Calculated properties

formula	space group	method	remark	result
NaCaTaS4	P2_1/m	r²SCAN+rVV10	-	energy above the ground-state hull 47 meV atom⁻¹; crystal binding energy relative to isolated atoms 4.96 eV/atom; ρ 3.61 g/cm³; formation energy with SOC -1.533 eV/atom
CaMg2MoN4	Pmn2_1	r2SCAN meta-GGA	-	conduction-band effective mass 2.30 m_0
CaMn3(P2O7)2	P21/c	r²SCAN+U	-	B/G ratio 2.14; longitudinal elastic wave velocity (vl) 6.49 km/s; transverse elastic wave velocity vt 3.48 km/s; mean sound velocity vm 3.89 km/s; Debye characteristic temperature 508 K; κL,min 1.4 W/m·K
Cu2GeSeS2	Imm2	r2SCAN meta-GGA	-	bulk modulus B0 76 GPa
UNiC2	P4/nmm	r2SCAN meta-GGA	-	size of the spin moment per uranium atom with spin-orbit interaction included 0.91 Bohr magnetons; size of the spin moment per nickel atom with spin-orbit interaction included 0.56 Bohr magnetons; total ms (with SOC) 1.71 μB per formula unit
Ba2Ga4Al	P2_1/m	r2SCAN meta-GGA	-	ε″ (interband, 0.5 eV) 47; ε″ (interband, 0.75 eV) 42; ε″ (interband, 1 eV) 33; ε″ (interband, 1.25 eV) 30; ε″ (interband, 1.5 eV) 26; ε″ (interband, 2 eV) 30
Sc4PdPt3	P4/mmm	r2SCAN meta-GGA	-	spectral position of the reflectivity minimum 440 nm; reflectance R(λ_dip) 16 %
huntite-type dysprosium aluminum borate	-	HSE06 hybrid DFT	4f levels left out	calculated Eg^dir 7.54 eV